First-principles data

Rh2VIn (P4/mmm) | r2SCAN | mean Bader basin volume (Rh): 17.6 Å³ | mean Bader basin volume (V): 9.5 Å³ | mean Bader basin volume (In): 15.4 Å³
VMoC (P3m1) | r2SCAN | quadrupole coupling size (Mo): 1.61 MHz | highest NQR line (Mo): 0.482 MHz | field gradient Vzz (C): -0.06 ×10²¹ V/m² | field gradient's asymmetry (C): 0.00
Pd5SnTe (P4/mmm) | r2SCAN | bulk modulus: 136 GPa
K3MoF7 (Cm) | r2SCAN+U | mean Bader charge (K): 0.90 e | mean Bader charge (Mo): 2.61 e | mean Bader charge (F): -0.76 e